Calculated properties

DFT (r2SCAN) gives α-KNO3 a mean Bader basin volume (K) of 19.6 Å³, a mean Bader basin volume (N) of 5.5 Å³ and a mean Bader basin volume (O) of 16.6 Å³.

DFT (r2SCAN) gives NiIrGaAl (P4mm) a mean interband ε2 from 800 to 2500 nm of 30.

DFT (r2SCAN) predicts that VMnRuAl (P4mm) has a plasma frequency of 3.33 eV, a rms Fermi velocity of 2.65 ×10⁵ m/s, a resistivity times mean free path of 15.1 ×10⁻¹⁶ Ω m², a lowest plasma frequency of 1.59 eV, a highest plasma frequency of 3.92 eV and a resistivity times mean free path along best axis of 11.3 ×10⁻¹⁶ Ω m².

DFT (r2SCAN) predicts that Mn3CoRu2As3 (Amm2) has a states at the Fermi level per eV per atom of its element (Mn 3d) of 0.36, a states at the Fermi level per eV per atom of its element (Co 3d) of 0.66, a states at the Fermi level per eV per atom of its element (Ru 4d) of 0.50, a states at the Fermi level per eV per atom of its element (As 4s) of 0.021 and a states at the Fermi level per eV per atom of its element (As 4p) of 0.14.

r²SCAN shifted to the HSE06 gap gives Sc(SO4)(OH) (C2/c) an onset of direct absorption at 1 per μm of 6.82 eV, a computed onset above band gap of 0.14 eV, an onset of direct absorption at 10 per μm of 7.09 eV, a direct absorption at 589 nm of 0.00 per μm and an efficiency of an ideal solar cell 0.5 μm thick by direct absorption of 0.0 %.

DFT (r2SCAN) predicts that Ti2VGaC (P4/mmm) has a nearest neighbours (V–C) of 1.98 Å, a nearest neighbours (Ti–C) of 2.08 Å and a nearest neighbours (Ti–Ga) of 2.87 Å.

DFT (r2SCAN) gives Ni7Pd (P-6m2) an electrons per atom (filled shells, Ni 3d) of 8.8, a band centre from the Fermi level (filled shells, Ni 3d) of -2.22 eV, an electrons per atom (filled shells, Pd 4d) of 9.3 and a band centre from the Fermi level (filled shells, Pd 4d) of -3.93 eV.

DFT (r2SCAN) predicts that Sc3GaO (P63/mmc) has a volume of 16.6 Å³ per atom.

hybrid DFT (HSE06) predicts that TlPbMnCl5 (C2/c) has a sizes of the largest moments within atomic spheres (Mn) of 4.35 μB.

hybrid DFT (HSE06) predicts that USnF6 (P2/c) has a computed band gap of 3.32 eV.

r²SCAN+rVV10 gives C11H10N2 (P-1) an elastic constant (C11) of 15.1 GPa, an elastic constant (C12) of 10.3 GPa, an elastic constant (C13) of 3.4 GPa, an elastic constant (C22) of 29.9 GPa, an elastic constant (C23) of 5.0 GPa and an elastic constant (C33) of 31.9 GPa.

DFT (r2SCAN) predicts that MgNi2RuC (P4/mmm) has a unscreened plasma energy of free electrons of 1.56 eV, a least unscreened plasma energy over polarisations of 1.39 eV, a lowest plasmon of 16.39 eV, a plasmonic quality −ε1/ε2 at 633 nm of 0.23, a sunlight absorbed by an opaque piece of 43 % and a daylight through a 10 nm film of 26 %.

DFT (r2SCAN) predicts that Sc2MoB6 (P6/mmm) has a bulk modulus of 234 GPa.

r²SCAN+U predicts that Sr2NiTeO6 (Fm-3m) has a quadrupole coupling size (Ni) of 0.331 MHz, a highest NQR line (Ni) of 0.166 MHz, a field gradient Vzz (Te) of 0.099 ×10²¹ V/m², a field gradient's asymmetry (Te) of 0.00, a field gradient Vzz (O) of 12.0 ×10²¹ V/m² and a field gradient's asymmetry (O) of 0.00.

DFT (r2SCAN) predicts that VWNiIr (Pmmm) has a mean Bader charge (V) of 1.08 e, a mean Bader charge (W) of 0.53 e, a mean Bader charge (Ni) of -0.32 e and a mean Bader charge (Ir) of -1.28 e.

DFT (r2SCAN) gives Mg5Cu (P4/mmm) a formation energy of -0.01 eV per atom.